Q: What does PBEsol give for orthorhombic Bi3Pt2Mg8 in Cmmm?
A: The mean atomic volume is 23.4 Å³/atom.